Simulation summary

| Crystal | System | Functional | Remark | I_IR per cell (E ⊥ surface) [km/mol] |
|---|---|---|---|---|
| α-cristobalite SiO2(101) surface with 4.9 single silanol groups per nm² | band of the rock of CH3 bonded to Si (the highest in wavenumber of 3 such; 3 modes per cell) at the reacting site before the step O-SiMe3* + MgCp2 → O-Mg(C5H5)* + Si(C5H5)Me3 (earlier: SiMe3(NMe2) binds at O-H and loses NMe2 as HNMe2), cell area 1.6 nm² | r2SCAN+rVV10 | not checked against measurements | 33 |